First-principles data

At the RPBE level, O diffusion along the Σ5 (001) twist grain boundary in bcc W (remark: the same calculation in r2SCAN missed its lab check) shows a segregation energy, E_seg, with respect to the most stable bulk site in W (negative for attraction) of -2.90 eV.